r2SCAN ΔSCF run on a-InGaZnO4 at a low density of 5.24 g/cm³, hydroxyl's O at interstitial H (charge +1) (remark: a learned potential made the glass; without the cell's charged background, about 0.2 eV higher per unit of positive charge; some sites aren't minima in HSE06; some sites include a lasting rearrangement of the glass) finished: O 1s core-level binding energy shift relative to the O average in the defect-free film, averaged over the 3 sites bonded to 1 In and 1 Ga = 1.65 eV, mean shift in O 1s core-electron binding energy (ΔCEBE) across the 3 sites whose first coordination shell is 1 In, 1 Ga and 1 Zn, measured from the O average in the defect-free film = 2.01 eV, O 1s core-level binding energy shift relative to the O average in the defect-free film, averaged over the 3 sites bonded to 1 In and 2 Zn = 2.08 eV
PBEsol ΔSCF on r2SCAN geometries run on α-quartz SiO2 (P3_221), boron-for-silicon substitution complexed with an arsenic-for-silicon substitution, charge 0, atom: O with 1 As at 1.64 Å and 1 B at 1.71 Å, 1.6 Å from the defect (remark: such values missed their lab check) finished: EB(O 1s) − EB(O 1s, perfect crystal) = -0.25 eV
HSE06 ΔSCF on r2SCAN+rVV10 geometries run on monoclinic HfO2(-111) hydroxylated to 2.3 bridged and 2.3 terminal OH groups/nm², O atom (bonded to C, and to Hf of the surface) of intact adsorbed acetone, 0.76 nm⁻² coverage (remark: not checked against measurements; a bond of the surface opens) finished: core-level O 1s binding-energy shift (relative to O bonded to C in gaseous acetone) = -1.80 eV